{"compound": "non-crystalline Si-Ca-O-N (cation ratio Si:Ca = 91:9, N/(N+O) = 0.12)", "method": "r2SCAN+rVV10", "remark": "a learned potential made the glass; the cells have voids", "amorphous limit of thermal conductivity (Cahill–Pohl) at room temperature [W/(m K)]": 1.1, "Cahill–Pohl κ_min(T → ∞) [W/(m K)]": 1.3, "longitudinal wave velocity [km s⁻¹]": 6.24, "transverse sound velocity [km s⁻¹]": 3.70}
{"compound": "amorphous Al67Sc33 oxide", "method": "r2SCAN+rVV10", "remark": "a learned potential made the glass", "amorphous limit of thermal conductivity (Cahill–Pohl) at room temperature [W/(m K)]": 1.4, "Cahill–Pohl κ_min(T → ∞) [W/(m K)]": 1.8, "longitudinal wave velocity [km s⁻¹]": 7.55, "transverse sound velocity [km s⁻¹]": 4.13}
{"compound": "amorphous Ta40Hf28Al16Zr16 oxide", "method": "r2SCAN+rVV10", "remark": "a learned potential made the glass", "amorphous limit of thermal conductivity (Cahill–Pohl) at room temperature [W/(m K)]": 0.92, "Cahill–Pohl κ_min(T → ∞) [W/(m K)]": 1.0, "longitudinal wave velocity [km s⁻¹]": 4.81, "transverse sound velocity [km s⁻¹]": 2.56}
{"compound": "non-crystalline NbTiTaTeOx (Nb:Ti:Ta:Te = 19:12:6:63)", "method": "r2SCAN+rVV10", "remark": "a learned potential made the glass", "amorphous limit of thermal conductivity (Cahill–Pohl) at room temperature [W/(m K)]": 0.68, "Cahill–Pohl κ_min(T → ∞) [W/(m K)]": 0.72, "longitudinal wave velocity [km s⁻¹]": 3.63, "transverse sound velocity [km s⁻¹]": 2.07}
{"compound": "amorphous Si40La37Al23 oxide", "method": "r2SCAN+rVV10", "remark": "a learned potential made the glass", "amorphous limit of thermal conductivity (Cahill–Pohl) at room temperature [W/(m K)]": 0.93, "Cahill–Pohl κ_min(T → ∞) [W/(m K)]": 1.0, "longitudinal wave velocity [km s⁻¹]": 5.26, "transverse sound velocity [km s⁻¹]": 2.76}
{"compound": "non-crystalline NbBiLaZnOx (Nb:Bi:La:Zn = 47:24:15:14)", "method": "r2SCAN+rVV10", "remark": "a learned potential made the glass", "amorphous limit of thermal conductivity (Cahill–Pohl) at room temperature [W/(m K)]": 0.72, "Cahill–Pohl κ_min(T → ∞) [W/(m K)]": 0.78, "longitudinal wave velocity [km s⁻¹]": 4.05, "transverse sound velocity [km s⁻¹]": 2.10}
{"compound": "non-crystalline SiSe (atomic ratio Si:Se = 25:75)", "method": "r2SCAN+rVV10", "remark": "a learned potential made the glass; its conductivities tend to be high", "amorphous limit of thermal conductivity (Cahill–Pohl) at room temperature [W/(m K)]": 0.24, "Cahill–Pohl κ_min(T → ∞) [W/(m K)]": 0.24, "longitudinal wave velocity [km s⁻¹]": 2.04, "transverse sound velocity [km s⁻¹]": 1.10}
{"compound": "non-crystalline SiN (atomic ratio Si:N = 68:32, ρ = 2.447 g/cm³)", "method": "r2SCAN+rVV10", "remark": "a learned potential made the glass", "amorphous limit of thermal conductivity (Cahill–Pohl) at room temperature [W/(m K)]": 1.2, "Cahill–Pohl κ_min(T → ∞) [W/(m K)]": 1.6, "longitudinal wave velocity [km s⁻¹]": 8.32, "transverse sound velocity [km s⁻¹]": 5.01}
{"compound": "non-crystalline silicon yttrium oxide (Y/(Si+Y) = 0.18)", "method": "r2SCAN+rVV10", "remark": "a learned potential made the glass", "amorphous limit of thermal conductivity (Cahill–Pohl) at room temperature [W/(m K)]": 0.99, "Cahill–Pohl κ_min(T → ∞) [W/(m K)]": 1.1, "longitudinal wave velocity [km s⁻¹]": 5.52, "transverse sound velocity [km s⁻¹]": 3.15}
{"compound": "non-crystalline tantalum titanium silicon oxide (Ti/(Ta+Ti+Si) = 0.13, Si/(Ta+Ti+Si) = 0.07)", "method": "r2SCAN+rVV10", "remark": "a learned potential made the glass", "amorphous limit of thermal conductivity (Cahill–Pohl) at room temperature [W/(m K)]": 0.78, "Cahill–Pohl κ_min(T → ∞) [W/(m K)]": 0.83, "longitudinal wave velocity [km s⁻¹]": 4.04, "transverse sound velocity [km s⁻¹]": 2.29}
{"compound": "non-crystalline C:H (49 at.% H, ρ = 2.213 g/cm³)", "method": "r2SCAN+rVV10", "remark": "a learned potential made the glass; the glass is under strong stress", "amorphous limit of thermal conductivity (Cahill–Pohl) at room temperature [W/(m K)]": 2.1, "Cahill–Pohl κ_min(T → ∞) [W/(m K)]": 4.9, "longitudinal wave velocity [km s⁻¹]": 12.3, "transverse sound velocity [km s⁻¹]": 6.60}
{"compound": "non-crystalline GaInSnZnOx (Ga:In:Sn:Zn = 32:24:24:20)", "method": "r2SCAN+rVV10", "remark": "a learned potential made the glass", "amorphous limit of thermal conductivity (Cahill–Pohl) at room temperature [W/(m K)]": 0.97, "Cahill–Pohl κ_min(T → ∞) [W/(m K)]": 1.1, "longitudinal wave velocity [km s⁻¹]": 5.21, "transverse sound velocity [km s⁻¹]": 2.69}
{"compound": "non-crystalline As–Te–Se (25 at.% As, 21 at.% Te and 54 at.% Se)", "method": "r2SCAN+rVV10", "remark": "a learned potential made the glass; its conductivities tend to be high", "amorphous limit of thermal conductivity (Cahill–Pohl) at room temperature [W/(m K)]": 0.25, "Cahill–Pohl κ_min(T → ∞) [W/(m K)]": 0.26, "longitudinal wave velocity [km s⁻¹]": 2.18, "transverse sound velocity [km s⁻¹]": 1.17}
{"compound": "non-crystalline Si-Al-O-N (cation ratio Si:Al = 63:37, N/(N+O) = 0.24)", "method": "r2SCAN+rVV10", "remark": "a learned potential made the glass", "amorphous limit of thermal conductivity (Cahill–Pohl) at room temperature [W/(m K)]": 1.3, "Cahill–Pohl κ_min(T → ∞) [W/(m K)]": 1.7, "longitudinal wave velocity [km s⁻¹]": 7.58, "transverse sound velocity [km s⁻¹]": 4.38}
{"compound": "amorphous Ge28Sb17Se55", "method": "r2SCAN+rVV10", "remark": "a learned potential made the glass; its conductivities tend to be high", "amorphous limit of thermal conductivity (Cahill–Pohl) at room temperature [W/(m K)]": 0.30, "Cahill–Pohl κ_min(T → ∞) [W/(m K)]": 0.31, "longitudinal wave velocity [km s⁻¹]": 2.48, "transverse sound velocity [km s⁻¹]": 1.35}
{"compound": "non-crystalline Ge–Te–Se (47 at.% Ge, 23 at.% Te and 30 at.% Se)", "method": "r2SCAN+rVV10", "remark": "a learned potential made the glass; its conductivities tend to be high", "amorphous limit of thermal conductivity (Cahill–Pohl) at room temperature [W/(m K)]": 0.34, "Cahill–Pohl κ_min(T → ∞) [W/(m K)]": 0.34, "longitudinal wave velocity [km s⁻¹]": 2.71, "transverse sound velocity [km s⁻¹]": 1.52}
{"compound": "non-crystalline SiBN (atomic ratio Si:B:N = 59:5:36, ρ = 2.596 g/cm³)", "method": "r2SCAN+rVV10", "remark": "a learned potential made the glass", "amorphous limit of thermal conductivity (Cahill–Pohl) at room temperature [W/(m K)]": 1.3, "Cahill–Pohl κ_min(T → ∞) [W/(m K)]": 1.8, "longitudinal wave velocity [km s⁻¹]": 8.77, "transverse sound velocity [km s⁻¹]": 5.06}
{"compound": "amorphous Sn49In34Mg17 oxide", "method": "r2SCAN+rVV10", "remark": "a learned potential made the glass", "amorphous limit of thermal conductivity (Cahill–Pohl) at room temperature [W/(m K)]": 0.94, "Cahill–Pohl κ_min(T → ∞) [W/(m K)]": 1.1, "longitudinal wave velocity [km s⁻¹]": 5.14, "transverse sound velocity [km s⁻¹]": 2.65}
{"compound": "amorphous P5Se51S44", "method": "r2SCAN+rVV10", "remark": "a learned potential made the glass; its conductivities tend to be high", "amorphous limit of thermal conductivity (Cahill–Pohl) at room temperature [W/(m K)]": 0.26, "Cahill–Pohl κ_min(T → ∞) [W/(m K)]": 0.27, "longitudinal wave velocity [km s⁻¹]": 2.22, "transverse sound velocity [km s⁻¹]": 1.17}
{"compound": "non-crystalline SiZnLaOx (Si:Zn:La = 58:27:15)", "method": "r2SCAN+rVV10", "remark": "a learned potential made the glass", "amorphous limit of thermal conductivity (Cahill–Pohl) at room temperature [W/(m K)]": 0.94, "Cahill–Pohl κ_min(T → ∞) [W/(m K)]": 1.1, "longitudinal wave velocity [km s⁻¹]": 5.10, "transverse sound velocity [km s⁻¹]": 2.82}
{"compound": "amorphous As16Te58Se26", "method": "r2SCAN+rVV10", "remark": "a learned potential made the glass; its conductivities tend to be high", "amorphous limit of thermal conductivity (Cahill–Pohl) at room temperature [W/(m K)]": 0.23, "Cahill–Pohl κ_min(T → ∞) [W/(m K)]": 0.23, "longitudinal wave velocity [km s⁻¹]": 2.13, "transverse sound velocity [km s⁻¹]": 1.13}
{"compound": "amorphous Zr64Hf36 oxide", "method": "r2SCAN+rVV10", "remark": "a learned potential made the glass", "amorphous limit of thermal conductivity (Cahill–Pohl) at room temperature [W/(m K)]": 1.0, "Cahill–Pohl κ_min(T → ∞) [W/(m K)]": 1.1, "longitudinal wave velocity [km s⁻¹]": 5.40, "transverse sound velocity [km s⁻¹]": 2.78}
{"compound": "non-crystalline zinc tungsten indium oxide (W/(Zn+W+In) = 0.15, In/(Zn+W+In) = 0.07)", "method": "r2SCAN+rVV10", "remark": "a learned potential made the glass", "amorphous limit of thermal conductivity (Cahill–Pohl) at room temperature [W/(m K)]": 0.86, "Cahill–Pohl κ_min(T → ∞) [W/(m K)]": 0.94, "longitudinal wave velocity [km s⁻¹]": 4.56, "transverse sound velocity [km s⁻¹]": 2.23}
{"compound": "amorphous Ge42As24Se34", "method": "r2SCAN+rVV10", "remark": "a learned potential made the glass; its conductivities tend to be high", "amorphous limit of thermal conductivity (Cahill–Pohl) at room temperature [W/(m K)]": 0.40, "Cahill–Pohl κ_min(T → ∞) [W/(m K)]": 0.42, "longitudinal wave velocity [km s⁻¹]": 3.08, "transverse sound velocity [km s⁻¹]": 1.71}